Calculated properties

* gas-phase reaction BH2(NiPr2) → BH3 + iPrN=CMe2: r²SCAN-D4//PBE0-D3(BJ) (remark: not checked against measurements) reaction enthalpy change, ΔH_rxn (298 K) 229.2 kJ/mol
* gas-phase reaction CH2CHCHCHCCH → CH2CHCCCCH + H2: rev-vdW-DF2//PBE0-D3(BJ) (remark: not checked against measurements) molar enthalpy of reaction at 298 K 157.3 kJ/mol